Calculated properties

Q: What does PBEsol give for BaSnN2C2S2Cl2 in #6?
A: The mean distance from the Sn site to its 11 nearest neighbours is 3.093 Å.